Computed values

Compound, Case, Method, Remark, Axial nickel-61 hyperfine coupling constant b (convention A∥ = a + 2b) [MHz]
c-BN, "Ni_B, charge +1, spin 1, about Cs symmetry, nucleus: Ni with 4 N at 1.77 Å, part of the defect and with the most spin", PBEsol on HSE06 geometries, "transition-metal guests' couplings missed their lab check; the orbital term is left out, and may be large", 26.5